[r²SCAN] Mg3Pd4Ag (space group R-3m): average Bader volume per Mg atom = 5.5 Å³, average Bader volume per Pd atom = 23.0 Å³, average Bader volume per Ag atom = 17.2 Å³
[r²SCAN] Sr4AuGa (space group C2/c): average Bader volume per Sr atom = 28.5 Å³, average Bader volume per Au atom = 50.4 Å³, average Bader volume per Ga atom = 64.0 Å³
[r²SCAN] YPt4Sn12 (space group Im-3): average Bader volume per Y atom = 20.3 Å³, average Bader volume per Pt atom = 25.0 Å³, average Bader volume per Sn atom = 25.0 Å³
[r²SCAN+rVV10] Tl2HfCl2F4 (space group C2/m): average Bader volume per Tl atom = 28.4 Å³, average Bader volume per Hf atom = 10.3 Å³, average Bader volume per Cl atom = 28.4 Å³, average Bader volume per F atom = 15.8 Å³
[r²SCAN] ZrIr2 (space group I41/amd): average Bader volume per Zr atom = 11.8 Å³, average Bader volume per Ir atom = 18.4 Å³
[r²SCAN+rVV10] Na3Pb2PaTe6 (space group C2/m): average Bader volume per Na atom = 10.3 Å³, average Bader volume per Pb atom = 27.2 Å³, average Bader volume per Pa atom = 22.4 Å³, average Bader volume per Te atom = 47.4 Å³
[r²SCAN] HfPd4Al5 (space group P4/mmm): average Bader volume per Hf atom = 17.9 Å³, average Bader volume per Pd atom = 22.0 Å³, average Bader volume per Al atom = 8.9 Å³
[r²SCAN] B11 TiAu (space group P4/nmm): average Bader volume per Ti atom = 12.4 Å³, average Bader volume per Au atom = 21.3 Å³
[r²SCAN] La2TiO5 (space group Pnma): average Bader volume per La atom = 18.7 Å³, average Bader volume per Ti atom = 7.9 Å³, average Bader volume per O atom = 15.7 Å³
[r²SCAN+rVV10] Sr4TeS3 (space group R-3m): average Bader volume per Sr atom = 19.3 Å³, average Bader volume per Te atom = 47.8 Å³, average Bader volume per S atom = 36.8 Å³
[r²SCAN] Pt2Cu2Zn7 (space group Imm2): average Bader volume per Pt atom = 20.6 Å³, average Bader volume per Cu atom = 12.8 Å³, average Bader volume per Zn atom = 12.5 Å³
[r²SCAN+rVV10] C16H14 (space group C2/c): average Bader volume per C atom = 9.1 Å³, average Bader volume per H atom = 6.5 Å³
[r²SCAN] CaPdAgGe2 (space group I-4m2): average Bader volume per Ca atom = 14.3 Å³, average Bader volume per Pd atom = 21.4 Å³, average Bader volume per Ag atom = 20.1 Å³, average Bader volume per Ge atom = 20.8 Å³
[r²SCAN] Cu2InAlSe4 (space group I-42m): average Bader volume per Cu atom = 15.4 Å³, average Bader volume per In atom = 20.8 Å³, average Bader volume per Al atom = 6.6 Å³, average Bader volume per Se atom = 31.5 Å³
[r²SCAN] ScMn2Co9 (space group R-3m): average Bader volume per Sc atom = 10.6 Å³, average Bader volume per Mn atom = 12.2 Å³, average Bader volume per Co atom = 12.9 Å³
[r²SCAN] KSmP4O12 (space group C2/c): average Bader volume per K atom = 20.8 Å³, average Bader volume per Sm atom = 14.8 Å³, average Bader volume per P atom = 2.9 Å³, average Bader volume per O atom = 16.1 Å³
[r²SCAN+rVV10] Fr2InBr5 (space group I4mm): average Bader volume per Fr atom = 43.8 Å³, average Bader volume per In atom = 17.1 Å³, average Bader volume per Br atom = 40.1 Å³
[r²SCAN] Sr5Si7 (space group P-62m): average Bader volume per Sr atom = 20.6 Å³, average Bader volume per Si atom = 28.9 Å³
[r²SCAN] Ti2Ir2Cu2GaAl (space group P-4m2): average Bader volume per Ti atom = 9.2 Å³, average Bader volume per Ir atom = 24.1 Å³, average Bader volume per Cu atom = 13.2 Å³, average Bader volume per Ga atom = 12.5 Å³, average Bader volume per Al atom = 6.0 Å³
[r²SCAN] Sr2CuZnGa2 (space group Ibam): average Bader volume per Sr atom = 22.2 Å³, average Bader volume per Cu atom = 17.9 Å³, average Bader volume per Zn atom = 19.0 Å³, average Bader volume per Ga atom = 30.9 Å³
[r²SCAN] K2Pb(SeO3)2 (space group R-3m): average Bader volume per K atom = 20.1 Å³, average Bader volume per Pb atom = 21.8 Å³, average Bader volume per Se atom = 17.5 Å³, average Bader volume per O atom = 16.8 Å³
[r²SCAN] Mg5In2Ga (space group I4/mmm): average Bader volume per Mg atom = 9.8 Å³, average Bader volume per In atom = 35.7 Å³, average Bader volume per Ga atom = 51.5 Å³
[r²SCAN+rVV10] TlCeP2S7 (space group P2_1/c): average Bader volume per Tl atom = 31.0 Å³, average Bader volume per Ce atom = 20.0 Å³, average Bader volume per P atom = 10.0 Å³, average Bader volume per S atom = 28.2 Å³
[r²SCAN+rVV10] C10H13NaO9 (space group P-1): average Bader volume per Na atom = 8.2 Å³, average Bader volume per H atom = 4.3 Å³, average Bader volume per C atom = 7.6 Å³, average Bader volume per O atom = 16.4 Å³